DFT results

- ZnSnN2 [Cm]: PET-OMat-S (machine-learned potential) E − E(Pna21 ordering) 101.1 meV per atom